MoAlN2 (P3m1) | r2SCAN meta-GGA | density of states within about 0.4 eV of the Fermi level 0.607 states/eV per atom
Li2CuHgSb2 (P3m1), 2 + 2 superlattice | DFT (PBEsol) | density of states within about 0.4 eV of the Fermi level 0.288 states/eV per atom
bcc Nb | PBE+SOC | density of states within about 0.4 eV of the Fermi level 1.409 states/eV per atom
SrPd2Ge2 (I4/mmm) | r2SCAN meta-GGA | density of states within about 0.4 eV of the Fermi level 0.512 states/eV per atom
TaSnC2 (P3m1), 2 + 2 superlattice | WC | density of states within about 0.4 eV of the Fermi level 0.238 states/eV per atom
TiMoS4 (P-6m2) | DFT-LDA (remark: doubtful) | density of states within about 0.4 eV of the Fermi level 0.239 states/eV per atom
MnNiAs (Pmm2) | MS2 | density of states within about 0.4 eV of the Fermi level 0.536 states/eV per atom | spin polarisation near the Fermi level -16.33 % | largest spin moment on one atom 3.284 μB
TiTaN (Cmmm) | WC | density of states within about 0.4 eV of the Fermi level 0.560 states/eV per atom
NbSb2 (C2/m) | DFT-LDA | density of states within about 0.4 eV of the Fermi level 0.253 states/eV per atom
Bi-I | PBEsol+D3 (remark: doubtful: the k-mesh, or the interpolation on it, may be too coarse) | density of states within about 0.4 eV of the Fermi level 0.204 states/eV per atom
BaSrPt2As2 (P-6m2), 2 + 2 superlattice | DFT (PBE) (remark: doubtful: differences from other cells or methods may come from unequal k-meshes, smearings or other settings) | density of states within about 0.4 eV of the Fermi level 0.559 states/eV per atom
Ta4NbVN6 (P-6), 1 + 1 superlattice | DFT (PBEsol) | density of states within about 0.4 eV of the Fermi level 0.161 states/eV per atom
BaAsP (P6/mmm), 2 + 2 superlattice | DFT-LDA | density of states within about 0.4 eV of the Fermi level 0.452 states/eV per atom
LaSiGe (I-4m2), 1 + 1 superlattice | PBE+D3 | density of states within about 0.4 eV of the Fermi level 0.459 states/eV per atom
MgNb3 (Pm-3n) | WC (remark: doubtful: the average over energy may be far from the value at the Fermi level itself, and can even change the other way) | density of states within about 0.4 eV of the Fermi level 1.373 states/eV per atom
CdSe (Fm-3m) | WC (remark: doubtful) | density of states within about 0.4 eV of the Fermi level 0.195 states/eV per atom